Calculated properties

- the gas-phase ligand exchange PtCl2(CO)2 + SiH(CH3)3 → PtHCl(CO)2 + SiCl(CH3)3: ωB97M-V//ωB97X-D3(BJ) (remark: not checked against measurements) enthalpy of reaction at 298 K -97.7 kJ/mol, Gibbs free energy of reaction at 100 °C and 1 bar -102.6 kJ/mol, Gibbs free energy of reaction at 200 °C and 1 bar -104.0 kJ/mol, Gibbs free energy of reaction at 300 °C and 1 bar -105.5 kJ/mol, Gibbs free energy of reaction at 400 °C and 1 bar -107.0 kJ/mol
- wurtzite GaN (P63mc), B on Ga's site next to a vacancy of N, in its lowest form at each charge: DD-r2SCAN (remark: not checked against measurements) ΔV_rel (q = +1, EF = EV) -11.6 Å^3, relaxation volume for q = +1, EF at the CBM -5.6 Å^3, dE_f/dε_∥ ((001) biaxial strain, tension positive, charge state +1, EF = E_VBM) 402 meV/%, linear coefficient of E_f(ε) for uniaxial stress in the [100] direction, ε > 0 in tension, charge state +1, εF at the VBM 135 meV/%
- Al adatom on a freestanding h-BN monolayer: r2SCAN+rVV10 (remark: not checked against measurements) binding energy of the free neutral atom to the sheet (positive if bound) 0.30 eV
- CH₃NH* decomposition to CH₃* + NH* on an Si-terminated PtSi(011) slab with axes labelled so that b < a < c: rev-vdW-DF2 (remark: this method missed its lab check) Ea from the adsorbed reactant 2.72 eV